We ran mBEEF on the (010) surface of iridium indium bismuth oxide IrIn2BiO8 in No. 65 (10.4-Å-thick slab) (remark: not the ground state; doubtful: it includes the strain energy of another functional's geometry) and found that its surface energy σ is 0.50 J m⁻². When the (100) surface of Nb-Ir-In compound Nb2Ir2In in No. 127 (11.5-Å-thick slab) is calculated with PET-OMat-S (machine-learned potential), the surface energy σ is 2.04 J m⁻². We ran DFT-PBEsol on a HfTaCN(11-20) slab in No. 156 (9.3-Å-thick slab) and found that its surface energy σ is 3.43 J m⁻². When a Ni(001) slab (12.1-Å-thick slab) is calculated with EAM (force field), the surface energy σ is 1.75 J m⁻². As measured, Ni (fcc, Fm-3m) has a mean surface energy of 2.27 J/m² (best value, extrapolated to 0 K). We ran DFT-PBEsol on the (110) surface of AuCu3 in Pmmm (6.4 Å film) and found that its surface energy σ is 1.39 J m⁻². When the (010) surface of Al-Cu compound AlCu in No. 11 (11.9-Å-thick slab) is calculated with DFT (LDA) (remark: doubtful: it includes the strain energy of another functional's geometry), the surface energy σ is 1.63 J m⁻². We ran DFT-PBEsol on the (100) surface of Ge11C in C2 (8.1 Å film) and found that its surface energy σ is 0.69 J m⁻². When the (10-11) surface of α-B in R-3m (4.0 Å film) is calculated with DFT-PBEsol, the surface energy σ is 2.47 J m⁻². When the (110) surface of TaW2Mo4 in I4mm (11.1 Å film) is calculated with DFT-PBEsol, the surface energy σ is 3.28 J m⁻². We ran DFT-PBEsol on the (11-20) surface of Na2SrO2 in P-3m1 (7.5 Å film) and found that its surface energy σ is 0.84 J m⁻². We ran DFT-HSE06 on an alpha-WP2(110) slab (8.7-Å-thick slab) (remark: doubtful: it includes the strain energy of another functional's geometry) and found that its surface energy σ is 1.53 J m⁻². We ran DFT-PBEsol on the (0001) surface of V3Ru2Fe2 in R-3m (5.9 Å film) (remark: doubtful) and found that its surface energy σ is 3.06 J m⁻². When the (110) surface of W2Mo3 in I4/mmm (4.4 Å film) is calculated with DFT-r2SCAN, the surface energy σ is 3.09 J m⁻². When the (10-10) surface of lanthanum iridium tin germanide La3IrSn3Ge2 in No. 189 (6.6-Å-thick slab) is calculated with DFT-PBEsol, the surface energy σ is 0.74 J m⁻². We ran DFT (LDA) on the (101) surface of Cr-Al compound CrAl in No. 129 (10.6-Å-thick slab) (remark: doubtful: it includes the strain energy of another functional's geometry) and found that its surface energy σ is 2.72 J m⁻². When a Sn3As2S6(10-11) slab in No. 147 (8.8-Å-thick slab) is calculated with r2SCAN+SOC (remark: doubtful: it includes the strain energy of another functional's geometry), the surface energy σ is 0.06 J m⁻².